Calculated properties

Within HSE, monoclinic Zr2N2O(010) surface (space group C2/m, monoclinic) (4.3 Å thick layer) is found to have a γ_surf of 1.16 J/m². monoclinic titanium mercury bromide Ti2HgBr4(010) surface (space group C2/m, monoclinic) (6.9 Å thick layer) was studied in HISS (remark: doubtful: it includes the strain energy of another functional's geometry), where its γ_surf equals 0.07 J/m². hexagonal copper indium antimonide CuIn6Sb2(10-10) surface (space group P-62m, hexagonal) (13.6 Å thick layer) was studied in BEEF-vdW (remark: doubtful: it includes the strain energy of another functional's geometry), where its γ_surf equals 0.35 J/m². tetragonal Cd2HgSSe2(100) surface (space group I-4m2, tetragonal) (8.5 Å thick layer) was studied in DFT-LDA (remark: doubtful: it includes the strain energy of another functional's geometry), where its γ_surf equals 0.39 J/m².